Crystal, Space group, Case, Functional, Remark, Energy of formation [eV per atom]
GaAl₃Fe₁₂, "Imm2, no. 44", "spin-polarized, FM", DFT (PBEsol), -, -0.16
In₃GaZn₂Ba₆, "Immm, no. 71", -, r2SCAN+SOC, doubtful: it includes the strain energy of another functional's geometry, -0.37
HgAg₂GeS₂Se₂, "Fmm2, no. 42", -, r2SCAN meta-GGA, -, -0.26
Cu2HgSiS2Se2, Fmm2, -, r2SCAN meta-GGA, -, -0.42
Bi₄Cu₂Mg₂Ba₃, "P3̄m1, no. 164", -, vdW-DF2, -, -0.68
Bi₂Sb₂O₃, "R3̄m, no. 166", -, rev-vdW-DF2, -, -0.75
SnIrZrLi, "P4̄3m, no. 215", -, PET-OMAD-S (machine-learned potential), -, -0.53
Zr2SnS3Se3, P3m1, -, HSE06 hybrid DFT, doubtful: it includes the strain energy of another functional's geometry, -1.19
Ba3Mn2S6, I4/mmm, spins ferromagnetic, BEEF-vdW, doubtful: it includes the strain energy of another functional's geometry, -1.53
Ga₁₂Mo, "Im3̄, no. 204", -, BEEF-vdW, -, -0.03
Pt₂TiS₂Se₄, "P3m1, no. 156", -, rVV10, -, -0.66
Zn₂MgO₃, "I4̄m2, no. 119", -, DFT (PBEsol), -, -1.89
GeHfO4, Amm2, -, DFT (PBEsol), -, -2.51
BaBiCuSe3, Cmcm, -, DFT (PBEsol), -, -0.90
Sn3HfSSe7, Cm, -, MACE-MPA-0 (machine-learned potential), doubtful: it includes the strain energy of another functional's geometry, -0.60
InAuCo, "Imma, no. 74", -, DFT (PBEsol), -, 0.07
Ga4AlP3Sb2, Imm2, -, PET-MAD-S 1.6 (machine-learned potential), -, -0.37
Ag₃KCs₂O₆, "C2/m, no. 12", -, DFT (PBEsol), -, -0.69
In3GaAs4, R-3m, -, DFT (PBEsol), -, -0.05
Ti₃SiC, "Cmcm, no. 63", -, HSE06 hybrid DFT, -, -0.91
VMoB3, Amm2, Amm2 order with 39% unlike pairs, MACE-MPA-0 (machine-learned potential), -, -0.59
AlCoTa, "P6̄2m, no. 189", -, DFT (PBEsol), -, -0.38
OsNa₃S₄, "I4/mmm, no. 139", -, DFT-LDA, doubtful: it includes the strain energy of another functional's geometry, -0.65
CuLu₂O₄, "I4/mmm, no. 139", -, r2SCAN meta-GGA, -, -2.93
HfAg₂BeS₄, "I4̄2m, no. 121", -, DFT (PBEsol), -, -0.75
AmP, R-3m, -, DFT (PBEsol), not the ground state, -1.26
Ti3Pd2PtIn3, P-62m, -, DFT-LDA, doubtful: it includes the strain energy of another functional's geometry, -0.49
Mn₅Fe, "P4/mmm, no. 123", -, DFT (PBEsol), doubtful, -0.01
GaCdHf₄N₂, "P6̄m2, no. 187", -, mBEEF, -, -1.09
Co₄Sc₅Si, "P4/mmm, no. 123", -, SevenNet-l3i5 (machine-learned potential), -, -0.42
Sr₂CuPBi, "P2₁/m, no. 11", -, DFT (PBEsol), -, -0.71
CSi2, P3m1, -, DFT (PBEsol), -, 0.18